Simulation summary

* Cu5 Pt2 Rh1 (space group I4/mmm): AM05 density of states within about 0.4 eV of the Fermi energy 0.836 states/eV per atom
* As2 O6 Ra1 (space group P-31m), neutral V_O, cell size N_atoms = 27: optB88-vdW theoretical largest E_g near the Fermi energy 1.592 eV, theoretical E_LUMO − E_HOMO 1.592 eV
* Cr1 Ga1 Mg14 (space group P-6m2), neutral V_Mg (next to 2 Ga and 10 Mg), 32-atom supercell, elemental reference states: GGA-PBEsol (remark: doubtful) E_form 0.93 eV
* rock salt ZrC, Zn_Zr, 1/16 substitution: PBEsol+U density of states within about 0.4 eV of the Fermi energy 0.253 states/eV per atom
* SnGe4Si7 (space group Cm): PET-OMat-S (machine-learned potential) ΔE_f 0.07 eV atom⁻¹
* Ba9 K9 Sb8 Te1 (space group P1), middle pair: HSE06 hybrid DFT (remark: doubtful: the k-mesh, or the interpolation on it, may be too coarse) theoretical largest E_g near the Fermi energy 1.115 eV
* Bi4 In1 Te7 (space group P-3m1): r²SCAN+D3(BJ) ΔE_f -0.28 eV atom⁻¹
* Au2 Gd1 Si2 (space group I4/mmm), (100) face, 6.3 Å thick film: HSE06 hybrid DFT (remark: doubtful: it includes the strain energy of another functional's geometry) γ_surf 1.26 J/m^2
* Mo1 Sn5 (space group I4/mcm), (100) face, 3.6 Å thick film: HSE06 hybrid DFT work function φ 4.44 eV
* Cs2 I3 K1 (space group P-3m1), (11-20) face, 10.5 Å thick film: HSE06 hybrid DFT VBM depth below vacuum 5.89 eV
* Al1 C1 Nb2 (space group Cm): GGA-PBEsol (remark: doubtful: it relaxed to a cell whose proportions differ from the given one's by over 8%) compression modulus 185 GPa; vs observed: Al1 C1 Nb2 (P63/mmc): bulk modulus 165 GPa (sound velocities)
* Ga4NP2Sb (space group P3m1), (11-20) surface, 5.7 Å film: HSE06 hybrid DFT theoretical electronic band gap 1.30 eV
* Hf2 Si1, (10-10) slab, film thickness ~12 Å: HSE06 hybrid DFT density of states within about 0.2 eV of the Fermi energy 0.466 states/eV per atom
* Ag2SnSe3 (space group Cmc21): PET-OMat-S (machine-learned potential) ΔE_f -0.25 eV atom⁻¹
* Ba5SrS3I6 (space group Cm): HSE06+D3 (remark: doubtful) CBM effective mass 0.88 m_e
* Ba4 S12 Sn3 Ti1 (space group I4mm): SevenNet-l3i5 (machine-learned potential) highest Γ-point phonon frequency of the simulation cell 417.1 cm^-1
* Mg1 O3 V1 (space group Cmcm), (110) face, 18.6 Å thick film: GGA-PBEsol largest atomic spin magnetic moment 0.754 μB
* CrSb3S8 (space group R-3m), sheet, 2 layers: vdW-DF-C09 magnetic moment per atom 0.11 μB per atom
* Ca4 In1 Sb1 (space group P4/mmm), Sn_Sb, 1/4 substitution: HSE06 hybrid DFT substitution energy E_sub 1.20 eV
* Cd3ZnS4 (space group P3m1), Te substituting for S (site 5 of 8), 1 in 24: HSE06 hybrid DFT theoretical largest E_g near the Fermi energy 2.212 eV, theoretical E_LUMO − E_HOMO 2.212 eV
* Si1 Ti1 (space group Cmmm), (100) face, 16.2 Å thick film: HSEsol (remark: doubtful) density of states within about 0.2 eV of the Fermi energy 0.417 states/eV per atom
* Ag1 Au2 Bi2 Fr1 K2 (space group C2/m): r2SCAN meta-GGA Hill shear modulus 10.17 GPa, Young's modulus (Voigt–Reuss–Hill average) 25.95 GPa, alloy formation enthalpy from the R-3m parent compounds FrK2Au3Bi2 and FrK2Ag3Bi2 -7.318 meV atom⁻¹, polycrystalline Poisson's ratio ν (Hill average) 0.276, longitudinal acoustic velocity (polycrystalline average) 2.099 km s⁻¹, transverse wave speed c_T in a polycrystalline solid 1.168 km s⁻¹
* β-Ga2Se3 (space group Cc), Ni_Ga (site 2 of 2), 1/12 substitution: r2SCAN meta-GGA substitution energy E_sub 1.83 eV
* Al1 Ga2 N2 P1 (space group P3m1), neutral V_Ga (next to 1 N), cell size N_atoms = 24: TM density of states within about 0.4 eV of the Fermi energy 0.132 states/eV per atom